{"compound": "α-quartz SiO2", "space_group": "P3221", "system": "C(Si)-Ge(Si) associate, charge 0, atom: O with 1 C at 1.41 Å and 1 Ge at 1.77 Å, 1.4 Å from the defect", "method": "r2SCAN", "Bader charge of O (ground state) [e]": -1.20, "change in the Bader charge of O (from the perfect crystal) [e]": 0.43}